With GGA-PBEsol, we obtain for a neutral Ca vacancy in monazite-type CaSeO4 [P21/c] (24-atom cell) a highest spin moment of any atom of 0.470 Bohr magnetons. With GGA-PBEsol, we obtain for BaCuCoF6(100) [C2] (5.6-Å-thick slab) a highest spin moment of any atom of 2.634 Bohr magnetons. Calculations on a Si_O center (2-fold site) in palmierite-type Ba3Nb2O8 (substitution level 1/32) with r²SCAN (remark: doubtful: two programs disagree under PBEsol) yield a highest spin moment of any atom of 0.656 Bohr magnetons. With r²SCAN, we obtain for Ba4NiSbO8 [P2/m] a highest spin moment of any atom of 1.010 Bohr magnetons. Calculations on the (11-20) surface of ZnMoF6 [R-3] (5.2 Å film) with r2SCAN+rVV10 yield a highest spin moment of any atom of 1.162 Bohr magnetons. With r²SCAN, we obtain for Cs2RuCl6(110) [Fm-3m] (7.2-Å-thick slab) a highest spin moment of any atom of 1.450 Bohr magnetons. Calculations on NiSeO4 [Cmcm] with PBEsol+U yield a highest spin moment of any atom of 1.765 Bohr magnetons. With r2SCAN+SOC, we obtain for PrTlTe2(11-20) [R-3m] (4.5-Å-thick slab) a highest spin moment of any atom of 1.953 Bohr magnetons and a largest orbital moment magnitude on any atom of 0.421 Bohr magnetons. Calculations on dittmarite-type KH2MnPO5(100) (11.3-Å-thick slab) with HSE (remark: not the ground state) yield a highest spin moment of any atom of 4.603 Bohr magnetons. Calculations on Ba2FeNbO6 [Fm-3m] with HSE (remark: not the ground state) yield a highest spin moment of any atom of 4.228 Bohr magnetons. Calculations on Sc7NiI12 [R-3] with GGA-PBEsol (remark: doubtful: the moment doesn't fit the electron count, so bands are partly filled on this k-mesh) yield a highest spin moment of any atom of 0.374 Bohr magnetons. Calculations on a H_i^{0} center in CsHSe [R3m] (periodic cell with 36 atoms) with HSE (remark: doubtful: two programs disagree under PBEsol) yield a highest spin moment of any atom of 0.641 Bohr magnetons.